Crystal; Symmetry; Functional; Result
Tl2AgRhF6; Fm-3m; r2SCAN; "mean Bader atomic volume of thallium 27.6 Å³; mean Bader atomic volume of silver 16.9 Å³; mean Bader atomic volume of rhodium 11.7 Å³; mean Bader atomic volume of fluorine 13.2 Å³"
monoclinic Ba8InSn2; C2/m; r2SCAN; atomic volume 47.2 A^3/atom